First-principles data

LaZn7Al5 (Imm2)
functional: DFT (r2SCAN)
ρ_calc: 5.55 g/cm^3

NiSb2F8 (C2/c)
functional: r²SCAN+U
44 component of the elastic stiffness tensor in Voigt notation: 2.3 GPa
55 component of the elastic stiffness tensor in Voigt notation: 10.1 GPa
66 component of the elastic stiffness tensor in Voigt notation: 20.9 GPa
15 component of the elastic stiffness tensor in Voigt notation: 0.6 GPa
25 component of the elastic stiffness tensor in Voigt notation: -1.9 GPa
35 component of the elastic stiffness tensor in Voigt notation: 0.3 GPa

YRuF6 (R-3)
functional: r²SCAN shifted to the HSE06 gap
optical absorption edge at 1 μm⁻¹ (direct transitions only): 2.81 eV
calculated blueshift of the absorption onset from the bandgap: 0.12 eV
optical absorption edge at 10 μm⁻¹ (direct transitions only): 7.15 eV
absorption coefficient at 589 nm from direct transitions: 0.00 per μm
ideal solar cell efficiency η (thickness L = 0.5 μm, direct absorption): 1.9 %

Nb4RhPt3 (C2/m)
functional: DFT (r2SCAN)
colour parameter L*: 83
a* coordinate in CIELAB color space: -1
CIELAB b*: 4
colour coordinate C* (CIELAB): 4

BaPd2Bi2 (P4/nmm)
functional: r²SCAN+rVV10
D(EF): 0.53 per eV per atom

CaAuScS3 (Cmcm)
functional: r²SCAN shifted to the HSE06 gap
refractive index extrapolated to infinite wavelength: 2.49
optical dielectric constant: 6.22
refractive index n (λ = 589 nm): 2.66
long-wavelength birefringence: 0.327
optical birefringence at 589 nm: 0.399
optical absorption edge at 1 μm⁻¹ (direct transitions only): 3.15 eV

C18H16Cl2N4Pd (P-1)
functional: r²SCAN+rVV10
[110] hole mass: 4.4 m₀

BaRuSbO6 (P312)
functional: DFT (r2SCAN)
electron DOS mass mde: 3.6 m₀
300 K effective density of conduction-band states NC: 1.7e+20 cm^-3
ΔE to next CB (same spin): 0.39 eV
hole effective mass: 9.2 m₀
valence band DOS mass: 7.3 m₀
effective valence band density of states (300 K): 5e+20 cm^-3

Ba6InSi2 (Immm)
functional: DFT (r2SCAN)
largest on-site spin moment (sphere-integrated): 0.33 Bohr magnetons

MoRh5Zn4 (P4/mmm)
functional: DFT (r2SCAN)
real relative permittivity (n² − k²) at 633 nm: -3.1
Im(ε) at 633 nm: 21

La2Au4SnGe3 (P-4m2)
functional: DFT (r2SCAN)
volume: 21.9 Å³/atom

Pd4AuSb (C2/m)
functional: DFT (r2SCAN)
11 component of the elastic stiffness tensor in Voigt notation: 229 GPa
12 component of the elastic stiffness tensor in Voigt notation: 152 GPa
13 component of the elastic stiffness tensor in Voigt notation: 124 GPa
22 component of the elastic stiffness tensor in Voigt notation: 187 GPa
23 component of the elastic stiffness tensor in Voigt notation: 154 GPa
33 component of the elastic stiffness tensor in Voigt notation: 195 GPa

Ba6Sr2Ca (P21/m)
functional: DFT (r2SCAN)
shear elastic modulus: 6.7 GPa
E: 16.5 GPa
transverse contraction ratio: 0.22
ρ_calc: 3.12 g/cm^3
hydrostatic bulk modulus: 10.0 GPa
universal anisotropy index A^U: 0.26

KSeH (P21/m)
functional: r²SCAN+rVV10
average partial charge on potassium by Bader partitioning: 0.81 e
average partial charge on hydrogen by Bader partitioning: -0.14 e
average partial charge on selenium by Bader partitioning: -0.67 e

In3Al5O12 (Ia-3d)
functional: hybrid DFT (HSE06)
calculated minimum direct band gap: 4.29 eV
calculated SOC-corrected band gap: 4.23 eV

Ca2TiNbN4 (P2/m)
functional: DFT (r2SCAN)
C_abs/V of a small sphere in water (400–700 nm): 9.1 μm²/μm³
C_abs/V of a small sphere in water (700–1350 nm): 17 μm²/μm³

NaTlCaF6 (P42nm)
functional: DFT (r2SCAN)
volume: 15.5 Å³/atom

Zr3O (R32)
functional: DFT (r2SCAN)
average partial charge on zirconium by Bader partitioning: 0.50 e
average partial charge on oxygen by Bader partitioning: -1.50 e

UNiGe (Pnma)
functional: DFT (r2SCAN)
compression modulus: 94 GPa

NiPdO3 (C2/c)
functional: r²SCAN+U shifted to the HSE06 gap
index of refraction at 18° to the a-axis for a wavelength of 589 nm: 3.31
refractive index at 589 nm for light polarized along b: 3.36
RI at 589 nm (22° from the c axis): 3.43

Y2AgSe (R-3m)
functional: r²SCAN+rVV10
reflectance at 450 nm: 34 %
reflectance at 550 nm: 32 %
reflectance at 633 nm: 32 %
reflectance at 650 nm: 34 %

Sr2GaCmO5 (Fmmm)
functional: hybrid DFT (HSE06)
calculated minimum direct band gap: 4.65 eV
calculated SOC-corrected band gap: 4.30 eV

NiRhGaAl (Pmmm)
functional: DFT (r2SCAN)
real relative permittivity (n² − k²) at 633 nm: -0.47
Im(ε) at 633 nm: 12

CeO(SeO4) (C2/c)
functional: DFT (r2SCAN)
NN Se–O separation: 1.63 Å
NN Ce–O separation: 2.07 Å